{"compound": "clean Si0.5Ge0.5(100)-p(2×2) with buckled dimers", "system": "C atom (in C4H12NSi; bonded to 3 H and Si; one of 2 alike) of reacted SiMe2(NMe2)2 (split into C4H12NSi (on Ge and Si) and C2H6N (on Si)), areal coverage of 0.82 per square nanometer", "method": "HSE06 ΔSCF on r²SCAN+rVV10 geometries", "remark": "not checked against measurements; one random arrangement of the alloy; other products may be lower", "ΔBE(C 1s) relative to C bonded to 3 H and 1 Si in Me2Si(NMe2)2(g) [eV]": 0.12}